Formula, Symmetry, Case, lab value, Theory, Result
Sc₇Y₃, #12, -, -, DFT (PBEsol), lowest optical phonon frequency at Γ (imaginary shown as negative) 74.71 1/cm
AuTe₄Y₅, #87, -, -, r2SCAN meta-GGA, a 9.719 Å; c-axis length 6.144 Å; theoretical density 6.591 g cm⁻³; mean NN distance 2.959 Å; shortest nearest-neighbor distance 2.833 Å
Al₄LaY₅, #123, -, -, DFT (PBEsol), second-order elastic constant C33 65.85 GPa; second-order elastic constant C44 56.30 GPa; Poisson's ratio (Hill) 0.235; polycrystalline longitudinal elastic wave velocity v_l 4.609 km/s; transverse wave speed c_T in a polycrystalline solid 2.713 km/s; Debye temperature from elastic constants 307.4 K
In₅Sr(101̄0) surface, #191, 13.4 Å slab, -, HSE06 hybrid DFT, mean density of states in a window of roughly ±0.2 eV centred on E_F 0.566 states/eV per atom
PtRuTa₂, #139, -, -, DFT-LDA, mean density of states in a window of roughly ±0.4 eV centred on E_F 0.741 states/eV per atom
Ga₃InS₄, #160, "point defect V_S× (site 2 of 4), 32-atom supercell, referenced to the pure elements", -, r2SCAN+D3(BJ)-ATM, E_form 2.22 eV
CdO, I4/mcm, -, "CdO (monteponite, Fm-3m): formation enthalpy = -258.35 kJ/mol", HSE06 hybrid DFT, E_form -0.98 eV per atom
CoNi₄Si₁₀, #12, "point defect Ge_Si (site 1 of 5), substituted fraction x = 1/30", -, DFT (PBEsol), ΔE_sub 0.54 eV
SrCaS4, P4/nbm, -, -, mBEEF, E_form -1.53 eV per atom
FeIr₃, #221, "point defect Al_Fe, substituted fraction x = 1/8", -, r2SCAN-L, mean density of states in a window of roughly ±0.4 eV centred on E_F 1.019 states/eV per atom; DOS spin polarization near E_F 22.48 %; total spin magnetic moment of the cell 23.06 μ_B; maximum site-projected spin moment 2.909 μ_B
MgO₆Sc₂Sn, -, "slab model of the (101̄0) surface, film thickness ~9 Å, plane indexed on the ordered lattice", -, DFT-LDA, VBM depth below vacuum 5.66 eV
Ga₃In₃N₈Sc₂, #156, "point defect V_In× (site 1 of 3), 48 atoms per supercell", -, HSE06 hybrid DFT, average displacement of first-nearest-neighbor atoms away from the defect site 0.151 Å; maximum atomic displacement in the host lattice 0.199 Å
BPd₂, #58, "point defect Al_Pd, substituted fraction x = 1/16", -, PET-MAD-S 1.6 (machine-learned potential), ΔE_sub 0.94 eV
CsCl-type AgLa(110) surface, -, 13.3 Å slab, -, HSE06 hybrid DFT, work function Φ 2.88 eV
Sn7Ge6Si3, Pm, -, -, HISS, calculated ε(lowest unoccupied) − ε(highest occupied) 0.000 eV
hexagonal Laves phase Be₂W, -, "point defect Cr_W, substituted fraction x = 1/12", -, r2SCAN meta-GGA, ΔE_sub 0.69 eV